Simulation summary

## Si2GeSn in P3m1, +3% uniaxial strain along [11-20], other dimensions held
PET-OMat-S (machine-learned potential) results
energy relative to the unstrained cell: 7.084 meV/atom
uniaxial stress, positive in tension: 3.024 GPa

## NiWTi2Si4 in Pm, #6, -1.2% biaxial strain parallel to (001)
PET-OMat-S (machine-learned potential) results
volume: 13.9 Å³/atom

## tetragonal zirconium oxysulfide, under biaxial strain of +2% in the (001) plane, other dimensions fixed
LDA results
calculated band gap: 0.75 eV

## MoWO6 in Pmm2, #25, -3% biaxial strain parallel to (001)
LDA results
volume: 13.2 Å³/atom